Simulation summary

## MgAl2Zr6N9 in R3m
r2SCAN results
bulk modulus: 226 GPa

## ordered Ta1.5Nb0.5MoCN2 in Amm2
r2SCAN results
bulk modulus: 354 GPa

## BAsO3 in Pna21
r2SCAN results
bulk modulus: 12 GPa

## Na4Zn3(AsO4)3Cl in P-43n
r2SCAN results
bulk modulus: 49 GPa

## TlBiO2 in P2/c
r2SCAN results
bulk modulus: 19 GPa

## Ti4ZnB6 in Cmmm
r2SCAN results
bulk modulus: 214 GPa

## MgCd2PI3 in Pm
r2SCAN+rVV10 results
bulk modulus: 22 GPa

## LuSc3Se4 in Pm-3m
r2SCAN results
bulk modulus: 89 GPa

## LaZnSi in P-6m2
r2SCAN results
bulk modulus: 81 GPa

## Ag3Mg2O3 in R-3m
r2SCAN results
bulk modulus: 132 GPa

## YTcRu in Ima2
r2SCAN results
bulk modulus: 143 GPa

## ZnSnO2 in Pca21
r2SCAN+rVV10 results
bulk modulus: 38 GPa

## ordered Cs1.5K0.5HfO3 in Pmc21
r2SCAN results
bulk modulus: 46 GPa

## Hf2Zr2CN3 in R-3m
r2SCAN results
bulk modulus: 258 GPa

## Sc4SbTeBr4 in P2/m
r2SCAN results
bulk modulus: 19 GPa

## CsTaB2O6 in Pmn21
r2SCAN results
bulk modulus: 91 GPa

## CuAuAl2Te4 in I-42m
r2SCAN+rVV10 results
bulk modulus: 59 GPa

## CaAgI3 in R-3
r2SCAN results
bulk modulus: 26 GPa

## YTa2NbO6 in Cmcm
r2SCAN results
bulk modulus: 177 GPa

## YAsO3 in P41212
r2SCAN+rVV10 results
bulk modulus: 94 GPa

## CsSnBi in Pnma
r2SCAN results
bulk modulus: 9 GPa

## LaInBi2 in P21/m
r2SCAN results
bulk modulus: 50 GPa

## NaTaO2 in P63/mmc
r2SCAN results
bulk modulus: 171 GPa

## K2Mg3Te4 in Cm
r2SCAN+rVV10 results
bulk modulus: 18 GPa